* YScGaN3 (P3m1), -2% biaxial strain in the (0001) plane: DFT (PBE) a 3.203 Å, cell parameter along the c axis 7.853 Å, ρ$_{calc}$ 5.847 g/cc, mean distance to the closest neighbouring atom 2.239 Å, min. Y–1NN distance 2.349 Å, maximum first-shell bond length around yttrium 2.352 Å
* Pd$_3$NiGe$_2$Si$_2$ (Pm): DFT (PBEsol) a 5.553 Å, unit cell dimension b 3.464 Å, cell parameter along the c axis 6.051 Å, ρ$_{calc}$ 8.264 g/cc, mean distance to the closest neighbouring atom 2.401 Å, conventional unit cell angle β 90.03 deg